Calculated properties

Within HSE, the (110) facet of Ag4AlLa5 in P4/mmm (10.6 Å thick layer) (remark: doubtful: it includes the strain energy of another functional's geometry) is found to have an E_surf of 0.82 J/m².
Within GGA-PBEsol, a neutral silicon vacancy defect (site 3 of 3) in Fe8Mn3Si5 in Pm-3m (vs. pure elements, 32 atoms/cell) is found to have a formation energy E_f of 3.25 eV.
Within r²SCAN, the (010) surface of ZrPt6Zn5 in Cmmm (12.0 Å film) is found to have an electronic DOS in a window of about ±0.2 eV centered on the Fermi energy of 0.475 states/eV per atom.
A neutral ruthenium vacancy defect in Ba3N3Ru in P63/m (vs. pure elements, 28 atoms/cell) was studied in MACE-MPA-0 (machine-learned potential), where its formation energy E_f equals 2.42 eV.
Cl6Cs2NaTi in Fm-3m was studied in PET-OMat-S (machine-learned potential) (remark: without LO-TO splitting), where its maximum zone-center phonon frequency (no LO-TO splitting) equals 277 1/cm.
Within r²SCAN, a selenium atom occupying a vanadium lattice site in CaO5V2 in Pmmn (1/8 substitution) (remark: doubtful: it includes the strain energy of another functional's geometry) is found to have a substitutional energy of 6.92 eV.
Within r²SCAN, the (11-20) facet of Pd2Se6Te in P-31m (6.7 Å thick layer) is found to have an ionisation energy of 5.24 eV.
Within rev-vdW-DF2, a (110) film of Ti3WIr2 (about 9 Å thick ({110} on the underlying cubic axes), with Ni for the outermost Ir) is found to have an electronic DOS in a window of about ±0.2 eV centered on the Fermi energy of 0.996 states/eV per atom.